1. hydrogen-terminated silicon (111) with one Si-H bond per top-layer atom, etch step (*Si)Si(OH)3 → *Si(OH) + Si(OH)2(g) (Si(OH)2 leaving), 1.15 nm² cell: HSE06-D3(BJ)//r2SCAN+rVV10 (remark: its k-points omit Γ, so the gap may be too wide; the saddle covers only part of the step) theoretical band gap of the thin slab at the transition state, including surface states 1.85 eV
2. LaF3(0001), reaction La(C2H5)* + F* + Zn(C2H5)2(g) → La(C2H5)2* + ZnF(C2H5)(g) at a top La atom (originally bonded to 9 F), 1.33 nm² cell: ωB97M-V//r2SCAN+rVV10 (remark: not checked against measurements; a state may be metastable) reaction energy of ligand uptake 1.78 eV
3. an O vacancy near the interface of orthorhombic Hf0.5Zr0.5O2(100) on amorphous SiO2, 3.3 Å into the amorphous SiO2 from interface 2, at a site bonded to 2 Si: hybrid DFT (HSE06) (remark: one site in one model; shallow levels aren't counted) preferred charge state with EF at the top of the valence band of orthorhombic Hf0.5Zr0.5O2 2 e, favored charge state at EF = EC of orthorhombic Hf0.5Zr0.5O2 0.00 e
4. Sb substituting for one Sc atom at a depth of 0.2 Å in Al/Sc-terminated Al3Sc(111), Sb relaxes off the site: rev-vdW-DF2 vertical offset of Sb above the highest atoms of the clean substrate 1.22 Å, off-site relaxation distance of antimony 1.49 Å, closest antimony–aluminum contact distance 2.95 Å, atoms-in-molecules (AIM) charge of antimony -0.60 e, maximum host-atom displacement Δr_max 0.15 Å